GGA-PBE run on CaTa2O6 in Fm-3m finished: compression modulus = 203 GPa
PET-MAD-S 1.6 (machine-learned potential) run on hexagonal FeHfGe in P-62m, (10-10) biaxial strain, ε = -1% finished: strain energy Es = 2.825 meV/atom, average in-plane normal stress (+ tensile, − compressive) = -3.095 GPa
GGA-PBEsol run on orthorhombic Li5PS4Cl2 in Amm2 finished: atomic volume = 18 Å^3/atom
GGA-PBEsol run on orthorhombic VTi2HfO8 in Pmmm, uniaxially strained by -2% along [001] finished: density of electronic states g(E) within roughly 0.4 eV on either side of the Fermi level = 0.230 states/eV per atom, spin polarization near the Fermi level = 92.50 %, largest local magnetic moment (spin contribution) = 0.994 μ_B, strain energy Es = 5.865 meV/atom, σ_uniaxial (tensile > 0) = -8.622 GPa
GGA-PBEsol run on orthorhombic AlBNAs in Pmm2, at a pressure of 12 GPa finished: density of electronic states g(E) within roughly 0.2 eV on either side of the Fermi level = 0.180 states/eV per atom, Fermi-surface average of vF = 8.649 10⁵ m/s
GGA-PBEsol run on rhombohedral Y3LaO6 in R3 finished: unit-cell parameter a = 5.858 angstrom, c lattice constant = 15.02 angstrom, crystallographic density Dx = 5.599 g/cm^3, avg. NN distance rNN = 2.238 angstrom, minimum distance from Y to its nearest neighbors = 2.218 angstrom, maximum first-shell bond length around yttrium = 2.333 angstrom
r2SCAN+SOC run on NbZn2 in Fd-3m finished: lowest optical phonon frequency at Γ (imaginary shown as negative) = 106.7 1/cm
GGA-PBEsol run on trigonal Cd3SSeTe in P3m1, +3% (0001) biaxial strain, out-of-plane dimension fixed (remark: without LO-TO splitting) finished: highest-frequency Γ mode without LO–TO splitting = 252 1/cm